Computed values

According to r²SCAN, the (001) surface of ordered Ta0.5Nb0.5C (I4_1/amd, no. 141) has a workfunction of 3.62 eV.
According to r²SCAN, the (116) surface of Be2GdGe2 (I4/mmm, no. 139) has a workfunction of 3.88 eV.
At the r²SCAN level, the (013) surface of CaSc4O6 (Cmcm) shows a workfunction of 3.44 eV.
According to r²SCAN, the (211) surface of Al4Co3Ru (Im-3m, no. 229) (ISPIN = 1) has a workfunction of 4.58 eV.
According to r²SCAN, the (10-10) surface of NPbZr2 (P6_3/mmc, no. 194) has a workfunction of 3.27 eV.
According to r²SCAN, the (131) surface of In2PdPt (Cmcm, no. 63) has a workfunction of 4.51 eV.
At the LDA level, the (20-1) surface of Cu2Mg3 (C2/m, no. 12) shows a workfunction of 3.41 eV.
According to r²SCAN, the (114) surface of nickel monoboride (I4_1/amd, no. 141) (ISPIN = 1) has a workfunction of 5.09 eV.
At the r²SCAN level, the (10-11) surface of Co6Ge6Ti (P6/mmm, no. 191) shows a workfunction of 4.71 eV.
According to r²SCAN, the (11-20) surface of Ho2Ni2Sc (R-3, no. 148) (ISPIN = 1) has a workfunction of 3.03 eV.
According to r²SCAN, the (11-20) surface of Nb5Os2W (R-3m, no. 166) has a workfunction of 4.52 eV.
According to r2SCAN+rVV10, the (001) surface of CuGe6Te7 (P-1, no. 2) has a workfunction of 4.95 eV.
At the r²SCAN level, the (010) surface of NiCu11Ge4 (P21/m) (no spin) shows a workfunction of 4.84 eV.
According to r²SCAN, the (11-22) surface of AlB2-type titanium diboride has a workfunction of 4.33 eV. Measurements on TiB2 (P6/mmm) find a work function of 3.95 eV (Richardson constant A = 35 A/cm2/K2, thermionic emission).
At the r²SCAN level, the (112) surface of FeTcTi2 (P4/mmm, no. 123) shows a workfunction of 3.82 eV.
According to r²SCAN, the (20-21) surface of manganese monogermanide (P6_3/mmc, no. 194) has a workfunction of 4.44 eV.
At the r2SCAN+rVV10 level, the (102) surface of Ba4CsGe3 (I4/mcm, no. 140) shows a workfunction of 2.39 eV.
At the r²SCAN level, the (111) surface of La3O11Pd3 (Pn-3, no. 201) shows a workfunction of 5.35 eV.
At the r²SCAN level, the (211) surface of LiCu3 (Pm-3m) shows a workfunction of 3.74 eV.
At the r2SCAN+rVV10 level, the (11-21) surface of Ba3SnO (P63/mmc) shows a workfunction of 2.34 eV.
According to r2SCAN+rVV10, the (331) surface of full-Heusler GeRu2V has a workfunction of 4.38 eV.
At the r²SCAN level, the (312) surface of AlNi5Si (P4/mmm, no. 123) shows a workfunction of 4.61 eV.
At the r²SCAN level, the (001) surface of FeN3Ti2 (P2_1/m, no. 11) shows a workfunction of 3.67 eV.
According to r²SCAN, the (14-50) surface of Lu6MgPt7 (R-3) has a workfunction of 3.59 eV.
At the r2SCAN+rVV10 level, the (10-10) surface of Co4Zn3Ga7 (P63/mmc) shows a workfunction of 4.50 eV.
At the r²SCAN level, the (20-21) surface of IrMn3 (P6_3/mmc, no. 194) shows a workfunction of 4.27 eV.
According to r²SCAN, the (010) surface of C4NNbTaTi3 (Cm, no. 8) has a workfunction of 3.46 eV.
At the r²SCAN level, the (11-20) surface of Cu2Hf3Ir3Sb3Sc2Sn2 (R3m, no. 160) shows a workfunction of 4.15 eV.
At the r²SCAN level, the (21-32) surface of BaPd5 (P6/mmm, no. 191) shows a workfunction of 3.81 eV.
According to r²SCAN, the (02-21) surface of Co3MnTi2 (R-3m, no. 166) has a workfunction of 4.05 eV.
According to r²SCAN, the (0001) surface of NO2Ti2 (R-3m, no. 166) has a workfunction of 5.60 eV.
According to r²SCAN, the (0001) surface of GaTeY (P-3m1, no. 164) has a workfunction of 5.70 eV.